Calculated properties

Task: estimate the DFT-LDA result for hexagonal KCuAs [P63/mmc, no. 194] (remark: doubtful).
Answer: density of states within about 0.2 eV of the Fermi energy 0.722 states/eV per atom